adsorbate-free W (110) facet, surface W atom (bonded to H and 10 W, and to C of the adsorbate; level with the adsorbate-free surface's top heavy atom) beside intact adsorbed (benzene)(1,3-cyclohexadiene)ruthenium, adsorbed at a surface density of 0.88 × 10¹⁴ per cm²
functional: PBEsol ΔSCF on r²SCAN+rVV10 geometries
remark: its lab check passed, but had no case like this; partly dissociated, with a bond stretched by over 18%
W 4f7/2 core-level binding energy (CLBE, Fermi-level reference, aligned to one measured peak): 31.12 eV
EB(W 4f7/2) − EB(substrate W 4f7/2): -0.27 eV